DFT (r2SCAN) gives Na4SeS [P4/mmm] an alloy formation enthalpy from the Fm-3m parent compounds Na2Se and Na2S of 4.032 meV/atom.